Q: What does transition-state theory on HSE06-D3(BJ)//r²SCAN+rVV10 give for the reaction N-H* + HfCp(NMe2)3 → N-Hf(C5H5)(NMe2)2* + HNMe2 (HfCp(NMe2)3 = (cyclopentadienyl)tris(dimethylamido)hafnium) at a full inhibitor layer of butanal (bound by butanal → C4H8O*; 0.9 per nm²) on amorphous Si3N4 with 4.3 NH2 and 4.3 NH per nm² (1.16 nm² cell, gas at 10 Pa) (remark: not checked against measurements; its edge-sharing tetrahedra may be unusually reactive; one patch of a glass that a learned potential made; the slab has a lower form; with estimated vibrations)?
A: The log10(net TOF / s⁻¹) at 150 °C, without competing reactions is 1.4, the log10(net TOF / s⁻¹) at 250 °C, without competing reactions is 0.3 and the log10(net TOF / s⁻¹) at 350 °C, without competing reactions is -0.4.

Q: What does transition-state theory on r²SCAN+rVV10 give for the reaction Ta(NtBu)(NMe2)3 → Ta(NtBu)(NMe2)2* + NMe2* (Ta(NtBu)(NMe2)3 = (tert-butylimido)tris(dimethylamido)tantalum) at a full inhibitor layer of butanethiol (bound by BuSH → C4H9* + S* + ½ H2; 2.7 per nm²), less one molecule per cell, on W (110), bare (1.48 nm² slab cell, gas phase at 10 Pa) (remark: not checked against measurements; a higher saddle may lie on the way; the inhibitors move aside, over an unknown barrier; the product can fall back, so it assumes a further step that takes 1 s; with estimated vibrations)?
A: The log10(net TOF / s⁻¹) at 150 °C, without competing reactions is -5.0, the log10(net TOF / s⁻¹) at 250 °C, without competing reactions is -7.7 and the log10(net TOF / s⁻¹) at 350 °C, without competing reactions is -9.5.

Q: What does transition-state theory on rev-vdW-DF2//r²SCAN+rVV10 give for the reaction C-H* + RuO4 → C-(RuO4·H)* at a full inhibitor layer of butyltrihydroxysilane (bound by Si(nBu)(OH)3 → SiC4H11O3* + H*; 2.8 per nm²) on methylated amorphous SiO₂ with 2.8 Si-CH₃/nm² and 1.4 OH/nm² (model of SiOCH) (1.45 nm² slab cell, gas phase at 10 Pa) (remark: not checked against measurements; an unconfirmed saddle; one patch of a glass that a learned potential made; the slab may have a lower form; with estimated vibrations)?
A: The log10(net TOF / s⁻¹) at 150 °C, without competing reactions is -12.4, the log10(net TOF / s⁻¹) at 250 °C, without competing reactions is -10.1 and the log10(net TOF / s⁻¹) at 350 °C, without competing reactions is -8.9.

Task: estimate the transition-state theory on r²SCAN+rVV10 result for the reaction O-H* + Ge2H6 → O-GeH3* + GeH4 on amorphous Si₂N₂O with surface coverages of 1.7 nm⁻² for NH₂, 3.4 nm⁻² for OH and 3.4 nm⁻² for NH (1.18 nm² slab cell, gas phase at 10 Pa) (remark: this method missed its lab check on sticking probabilities; a lower path may exist; its edge-sharing tetrahedra may be unusually reactive; one patch of a glass that a learned potential made; the saddle may be that of another motion; the slab has a lower form; with estimated vibrations).
Answer: log10(net TOF / s⁻¹) at 150 °C, without competing reactions -16.2, log10(net TOF / s⁻¹) at 250 °C, without competing reactions -13.1, log10(net TOF / s⁻¹) at 350 °C, without competing reactions -11.1 and log10(net TOF / s⁻¹) at 450 °C, without competing reactions -9.5

Task: estimate the transition-state theory on optB88-vdW//r²SCAN+rVV10 result for the reaction Ru(tmm)(CO)3 → Ru(tmm)(CO)2* + CO* (Ru(tmm)(CO)3 = tricarbonyl(trimethylenemethane)ruthenium) at a full inhibitor layer of diethyl sulfide (bound by Et2S → C4H9S* + ½ H2; 2.7 per nm²) on Cu (111), bare (1.48 nm² slab cell, gas phase at 10 Pa) (remark: not checked against measurements; the inhibitors move aside, over an unknown barrier; the product can fall back, so it assumes a further step that takes 1 s; the top may be a constrained point on the way into the layer; with estimated vibrations).
Answer: log10(net TOF / s⁻¹) at 150 °C, without competing reactions -22.4, log10(net TOF / s⁻¹) at 250 °C, without competing reactions -20.7 and log10(net TOF / s⁻¹) at 350 °C, without competing reactions -19.4

Task: estimate the transition-state theory on r²SCAN+rVV10 result for the reaction Mo(PhEt)2 → Mo(PhEt)* + PhEt* (Mo(PhEt)2 = bis(ethylbenzene)molybdenum) at a full inhibitor layer of aniline (bound by aniline → C6H6N* + ½ H2; 2.6 per nm²) on bare Mo(110) (1.54 nm² cell, gas at 10 Pa) (remark: not checked against measurements; a structure isn't fully relaxed; from a constrained structure, not a true saddle; its electronic state is in doubt; the final products' energy is unknown; the inhibitors move aside, over an unknown barrier; with estimated vibrations).
Answer: log10(net TOF / s⁻¹) at 150 °C, without competing reactions -66.6, log10(net TOF / s⁻¹) at 250 °C, without competing reactions -54.1 and log10(net TOF / s⁻¹) at 350 °C, without competing reactions -45.5

Task: estimate the transition-state theory on rev-vdW-DF2//r²SCAN+rVV10 result for the reaction MoCl5 → MoCl4* + Cl* at a full inhibitor layer of methanethiol (bound by MeSH + OH* → CH3S* + H2O; 4.5 per nm²) on a-Al₂O₃ with an OH site density of 7.2 sites/nm² (1.11 nm² slab cell, gas phase at 10 Pa) (remark: not checked against measurements; from a constrained structure, not a true saddle; in the adsorbed product the ligand only bridges to the surface; one patch of a glass that a learned potential made; the product can fall back, so it assumes a further step that takes 1 s; the slab has a lower form; with estimated vibrations).
Answer: log10(net TOF / s⁻¹) at 250 °C, without competing reactions -20.8, log10(net TOF / s⁻¹) at 400 °C, without competing reactions -19.2 and log10(net TOF / s⁻¹) at 550 °C, without competing reactions -18.2

Task: estimate the transition-state theory on rev-vdW-DF2//r²SCAN+rVV10 result for the reaction Ru(EtCp)2 → C14H17Ru* + H* (by C-H scission, on the surface's metal atoms; Ru(EtCp)2 = bis(ethylcyclopentadienyl)ruthenium) at a full inhibitor layer of butylphosphonic acid (bound by BuPO3H2 → PC4H10O3* + ½ H2; 5.6 per nm²) on bare TiN(100) surface (1.78 nm² slab cell, gas phase at 10 Pa) (remark: not checked against measurements; a surface atom is drawn up, over an unknown barrier; from a constrained structure, not a true saddle; its electronic state is in doubt; the final products' energy is unknown; with estimated vibrations).
Answer: log10(net TOF / s⁻¹) at 150 °C, without competing reactions -115.7, log10(net TOF / s⁻¹) at 250 °C, without competing reactions -93.8 and log10(net TOF / s⁻¹) at 350 °C, without competing reactions -78.8

Task: estimate the transition-state theory on HSE06-D3(BJ)//r²SCAN+rVV10 result for the reaction O-[C4H12NSi]* + HfCl4 → O-HfCl3* + [C4H12NSi]Cl* at a full inhibitor layer of bis(dimethylamino)dimethylsilane (bound by SiMe2(NMe2)2 + H* → SiC4H12N* + C2H7N; 2.3 per nm²), less one molecule per cell, on hydroxylated monoclinic ZrO2(-111), with 4.5 bridging OH per nm² (1.33 nm² cell, gas at 10 Pa) (remark: not checked against measurements; the product can fall back, so it assumes a further step that takes 1 s; with estimated vibrations).
Answer: log10(net TOF / s⁻¹) at 150 °C, without competing reactions -17.6, log10(net TOF / s⁻¹) at 250 °C, without competing reactions -14.0 and log10(net TOF / s⁻¹) at 350 °C, without competing reactions -11.7

Q: What does transition-state theory on rev-vdW-DF2//r²SCAN+rVV10 give for the reaction [C5H7O2]* + MoCl5 → Cl* + [C5H7O2]MoCl4* at a full inhibitor layer of acetylacetone (enol) (bound by Hacac → C5H7O2* + ½ H2; 2.7 per nm²) on bare Co(0001) (1.47 nm² cell, gas at 10 Pa) (remark: not checked against measurements; each molecule is taken to wait as the bound ion; from a constrained structure, not a true saddle; the adsorbed precursor is ionized, so this holds only at about one per cell; the product can fall back, so it assumes a further step that takes 1 s; the rate leaves out the wait in a deeper state, so may be far too fast; the top may be a constrained point on the way into the layer; with estimated vibrations)?
A: The log10(net TOF / s⁻¹) at 250 °C, without competing reactions is -5.6, the log10(net TOF / s⁻¹) at 400 °C, without competing reactions is -6.1 and the log10(net TOF / s⁻¹) at 550 °C, without competing reactions is -7.5.

Task: estimate the transition-state theory on optB88-vdW//r²SCAN+rVV10 result for the reaction [C2H3O2]* + Ru(tmm)(CO)3 → [C2H3O2]Ru(tmm)(CO)2* + CO (Ru(tmm)(CO)3 = tricarbonyl(trimethylenemethane)ruthenium) at a full inhibitor layer of acetic acid (bound by AcOH + OH* → C2H3O2* + H2O; 4.1 per nm²), less one molecule per cell, on amorphous MoO3 with 4.1 OH per nm² (a model of molybdenum's native oxide) (1.46 nm² cell, gas at 10 Pa) (remark: not checked against measurements; a structure isn't fully relaxed; an unconfirmed saddle; one patch of a glass that a learned potential made; the reference layer relaxed to a lower form; with estimated vibrations).
Answer: log10(net TOF / s⁻¹) at 150 °C, without competing reactions -13.3, log10(net TOF / s⁻¹) at 250 °C, without competing reactions -10.9 and log10(net TOF / s⁻¹) at 350 °C, without competing reactions -9.2

Task: estimate the transition-state theory on rev-vdW-DF2//r²SCAN+rVV10 result for the reaction Ru(cymene)(chd) → C16H21Ru* + H* (by C-H scission; Ru(cymene)(chd) = (1,3-cyclohexadiene)(p-cymene)ruthenium) on bare C54-TiSi₂(001) slab (1.57 nm² slab cell, gas phase at 10 Pa) (remark: this method missed its lab check on sticking probabilities; a higher saddle may lie on the way; assumes that the H is carried off; the adsorbed molecule has a nearly broken bond; the slab has a lower form).
Answer: log10(net TOF / s⁻¹) at 150 °C, without competing reactions 4.2, log10(net TOF / s⁻¹) at 250 °C, without competing reactions 4.1, log10(net TOF / s⁻¹) at 350 °C, without competing reactions 4.1 and log10(net TOF / s⁻¹) at 450 °C, without competing reactions 4.0

Task: estimate the transition-state theory on r²SCAN+rVV10 result for the reaction HfCl4 → HfCl3* + Cl* at a full inhibitor layer of benzaldehyde (bound by benzaldehyde → C7H5O* + ½ H2; 2.5 per nm²), less one molecule per cell, on Ru (0001), bare (1.57 nm² slab cell, gas phase at 10 Pa) (remark: not checked against measurements; an unconfirmed saddle; other bonds change too; the inhibitors move aside, over an unknown barrier; the product can fall back, so it assumes a further step that takes 1 s; with estimated vibrations).
Answer: log10(net TOF / s⁻¹) at 150 °C, without competing reactions 1.6, log10(net TOF / s⁻¹) at 250 °C, without competing reactions 1.9 and log10(net TOF / s⁻¹) at 350 °C, without competing reactions 0.8

Q: What does transition-state theory on HSE06-D3(BJ)//r²SCAN+rVV10 give for the reaction O-H* + MoO2Cl2 → O-MoO2Cl* + HCl at a full inhibitor layer of trimethoxy(propyl)silane (bound by Si(nPr)(OMe)3 + H* → SiC5H13O2* + CH4O; 2.5 per nm²) on a-HfO₂ with an OH site density of 6.7 sites/nm² (1.19 nm² slab cell, gas phase at 10 Pa) (remark: not checked against measurements; from a constrained structure, not a true saddle; one patch of a glass that a learned potential made; other bonds change too; with estimated vibrations)?
A: The log10(net TOF / s⁻¹) at 250 °C, without competing reactions is -7.1, the log10(net TOF / s⁻¹) at 400 °C, without competing reactions is -5.7 and the log10(net TOF / s⁻¹) at 550 °C, without competing reactions is -4.8.

Task: estimate the transition-state theory on r²SCAN+rVV10 result for the reaction C3H9Si* + H2 → C3H10Si + H* at a full inhibitor layer of (dimethylamino)trimethylsilane (bound by SiMe3(NMe2) + H* → SiC3H9* + C2H7N; 3.4 per nm²) on a-TiO₂ with an OH site density of 4.1 sites/nm² (1.46 nm² slab cell, gas phase at 10 Pa) (remark: this method missed its lab check on layers' densities and losses; one patch of a glass that a learned potential made; with estimated vibrations).
Answer: log10(net TOF / s⁻¹) at 150 °C, without competing reactions -24.2, log10(net TOF / s⁻¹) at 250 °C, without competing reactions -19.1, log10(net TOF / s⁻¹) at 350 °C, without competing reactions -15.6 and log10(net TOF / s⁻¹) at 450 °C, without competing reactions -13.1

Q: What does transition-state theory on HSE06-D3(BJ)//r²SCAN+rVV10 give for the reaction Hf(NMe2)4 → HfC8H24N4(H2)* (in which the surface's O-H bond parts, with what it took from the surface in brackets; Hf(NMe2)4 = tetrakis(dimethylamido)hafnium) at a full inhibitor layer of (dimethylamino)trimethylsilane (bound by SiMe3(NMe2) + H* → SiC3H9* + C2H7N; 2.7 per nm²), less one molecule per cell, on amorphous WO3 with 4.1 OH per nm² (a model of tungsten's native oxide) (1.46 nm² cell, gas at 10 Pa) (remark: not checked against measurements; an unconfirmed saddle; one patch of a glass that a learned potential made; the product can fall back, so it assumes a further step that takes 1 s; with estimated vibrations)?
A: The log10(net TOF / s⁻¹) at 150 °C, without competing reactions is -14.4, the log10(net TOF / s⁻¹) at 250 °C, without competing reactions is -15.3 and the log10(net TOF / s⁻¹) at 350 °C, without competing reactions is -15.8.

Task: estimate the transition-state theory on ωB97M-V//r²SCAN+rVV10 result for the reaction Si-H* + Hf(MeCp)2Me2 → Si-Me* + HfH(MeCp)2Me (Hf(MeCp)2Me2 = dimethylbis(methylcyclopentadienyl)hafnium) on Si(100)-(2×1), with one H on each dimer atom (1.18 nm² cell, gas at 10 Pa) (remark: r2SCAN+rVV10 missed its lab check on sticking probabilities; crowded by its periodic images; with estimated vibrations).
Answer: log10(net TOF / s⁻¹) at 150 °C, without competing reactions -9.6, log10(net TOF / s⁻¹) at 250 °C, without competing reactions -8.2, log10(net TOF / s⁻¹) at 350 °C, without competing reactions -7.2 and log10(net TOF / s⁻¹) at 450 °C, without competing reactions -6.5